{"compound": "MoCl4(ads) on NH-precovered Mo(110) with a NH areal density of 10.7 × 10^14 cm⁻²", "system": "1.12 nm² of surface per periodic cell", "method": "rev-vdW-DF2", "remark": "an adsorbed state may be short-lived", "work function change on adsorption [eV]": 2.03, "highest harmonic wavenumber of the adsorbate [cm-1]": 286}